ordered Ge0.5Si6.5C (space group Cm); r²SCAN; lattice constant a 12.78 Å; lattice constant b 7.313 Å; lattice constant c 6.384 Å
ordered InP0.25As0.5Sb0.25 (space group I-4), As-site Si (site 2 of 2), 1-in-8 replacement; r²SCAN; lattice constant a 6.145 Å; lattice constant c 12.39 Å; mean distance from the doped site to its 4 nearest neighbours 2.591 Å; change in volume per atom -0.248 %